Task: estimate the RPBE//rev-vdW-DF2 result for TaI5(ads) → TaI4(ads) + I(ads) on Si-terminated TaSi2(10-12), N(CH3)2-precovered at 3.9 nm⁻² (1.53 nm² cell) (remark: the surface itself rearranges; the clean surface was searched harder than the layer; it binds differently on the clean surface; the clean surface's value is doubtful).
Answer: change in transition-state energy from the clean surface, with both energies relative to the gas 2.25 eV

Task: estimate the optB88-vdW//rev-vdW-DF2 result for SiCl4(ads) → SiCl3(ads) + Cl(ads) on Si-terminated Mo3Si(110) at an Cl precoverage of 7.4 nm⁻² (1.35 nm² cell) (remark: the same calculation in rev-vdW-DF2 missed its lab check on clean surfaces' barriers; the layer rearranges into a higher form than its reference, and a lower one may exist; the clean surface's value is doubtful).
Answer: change in transition-state energy from the clean surface, with both energies relative to the gas 1.54 eV

Task: estimate the r2SCAN+rVV10//rev-vdW-DF2 result for the reaction N2H4* → NH2NH* + H* on Ru(0001) precovered with 1.3 dmpd per nm² (1.59 nm² cell, dmpd: 2,4-dimethylpentadienyl) (remark: the same calculation in rev-vdW-DF2 missed its lab check on clean surfaces' barriers; the clean surface's cell may differ in width).
Answer: change in transition-state energy from the clean surface, with both energies relative to the gas 0.28 eV

Task: estimate the RPBE//rev-vdW-DF2 result for the reaction Cu(P(CH3)3)(acac)* → Cu(P(CH3)3)* + acac* on Al-terminated θ-CuAl2(001) precovered with 16.4 H per nm² (1.83 nm² cell, acac: acetylacetonate) (remark: the surface itself rearranges; the layer rearranges into a higher form than its reference, and a lower one may exist; may include a further rebuilding of the surface; the clean surface's value is doubtful; further bonds break past the saddle).
Answer: change in transition-state energy from the clean surface, with both energies relative to the gas 2.37 eV

Task: estimate the optB88-vdW//rev-vdW-DF2 result for the reaction Ru(EtCp)2* → Ru(cyclo[C(CHCH3)CHCHCHCH])(EtCp)* + H* on Al-terminated RuAl(100) precovered with 13.6 H per nm² (1.61 nm² cell) (remark: the same calculation in rev-vdW-DF2 missed its lab check on clean surfaces' barriers; it binds differently on the clean surface).
Answer: change in transition-state energy from the clean surface, with both energies relative to the gas -1.12 eV

Task: estimate the r2SCAN+rVV10//rev-vdW-DF2 result for the reaction SiH3Cl* → SiH2Cl* + H* on Si-terminated PtSi(011) (axes b < a < c) precovered with 3.8 CH2CHCH2 per nm² (1.58 nm² cell) (remark: the same calculation in rev-vdW-DF2 missed its lab check on clean surfaces' barriers; it binds differently on the clean surface).
Answer: change in transition-state energy from the clean surface, with both energies relative to the gas 0.65 eV

Q: What does rev-vdW-DF2 give for the reaction CH3C(CH2)N* → CH3CN* + CH2* on Si-terminated CoSi2(111) precovered with 5.4 N per nm² (1.12 nm² cell) (remark: this method missed its lab check on clean surfaces' barriers; the layer has a lower arrangement that the search missed; the barrier may be too high, as the path starts above the reactants' lowest state; the surface itself rearranges; may include a further rebuilding of the surface; the layer is metastable)?
A: The change in transition-state energy from the clean surface, with both energies relative to the gas is 0.13 eV.

Task: estimate the RPBE//rev-vdW-DF2 result for the reaction Ni(acac)2* + H* → Ni(acac)* + Hacac* on Al/Ni-terminated NiAl(110) precovered with 11.0 H per nm² (1.64 nm² cell, Hacac: acetylacetone (enol), acac: acetylacetonate) (remark: a lower path, on which other bonds change too, may exist; only an estimate, as no saddle converged; the clean surface's cell may differ in width; the clean surface's value is doubtful; it binds differently on the clean surface).
Answer: change in transition-state energy from the clean surface, with both energies relative to the gas 0.46 eV

Task: estimate the optB88-vdW//rev-vdW-DF2 result for the reaction Ti(N(CH3)2)2Cl2* → Ti(N(CH3)2)Cl2* + N(CH3)2* on Al-terminated γ-TiAl(110) precovered with 5.8 C2H5 per nm² (1.37 nm² cell) (remark: the same calculation in rev-vdW-DF2 missed its lab check on clean surfaces' barriers; the surface itself rearranges; the layer rearranges into a higher form than its reference, and a lower one may exist; may include a further rebuilding of the surface; only an estimate, as no saddle converged; it binds differently on the clean surface).
Answer: change in transition-state energy from the clean surface, with both energies relative to the gas 4.16 eV

Q: What does rev-vdW-DF2 give for N2H4* decomposition to 2 NH2* on the acetylacetonate-covered Ir(211) surface (1.6 ligands/nm²) (1.82 nm² cell, acac: acetylacetonate) (remark: this method missed its lab check on clean surfaces' barriers; the layer has a lower arrangement that the search missed; the layer rearranges into a higher form than its reference, and a lower one may exist; the search may have missed a lower arrangement of the layer; the clean surface's cell may differ in width)?
A: The change in transition-state energy from the clean surface, with both energies relative to the gas is 0.07 eV.

Task: estimate the optB88-vdW//rev-vdW-DF2 result for CH3CH2OH* dissociation to CH3CHOH* + H* on C6H6/Mo(110) with 1.7 C6H6 species/nm² (1.75 nm² cell) (remark: the same calculation in rev-vdW-DF2 missed its lab check on clean surfaces' barriers; the clean surface's cell may differ in width).
Answer: change in transition-state energy from the clean surface, with both energies relative to the gas 0.11 eV

Task: estimate the optB88-vdW//rev-vdW-DF2 result for the dissociation of SiH3N(CH3)2* into SiH2N(CH3)2* and H* on the Si-terminated C54 TiSi2(111) surface precovered with 13.2 F atoms/nm² (1.36 nm² cell) (remark: the same calculation in rev-vdW-DF2 missed its lab check on clean surfaces' barriers; the layer has a lower arrangement that the search missed; the barrier may be too high, as the path starts above the reactants' lowest state; the surface itself rearranges; counts from the reactant's rearranged layer; the top may be too high, as its layer is in a higher form than the reactant's; the search may have missed a lower arrangement of the layer; may include a further rebuilding of the surface; the layer is metastable; the clean surface's value is doubtful).
Answer: change in transition-state energy from the clean surface, with both energies relative to the gas 0.50 eV